## V<sub>2</sub>WO<sub>8</sub> (P1), P1 site ordering, fraction of unlike pairs = 30%
r²SCANh results
remark: doubtful: it includes the strain energy of another functional's geometry
energy per atom referenced to the Cm-ordered phase with 20% unlike pairs: 25.02 meV/atom